[r²SCAN] BeLaSi [P6₃/mmc, hexagonal]: ΔHf = -0.61 eV atom⁻¹
[r²SCAN] Li2BeSi [P63mc]: ΔHf = -0.20 eV atom⁻¹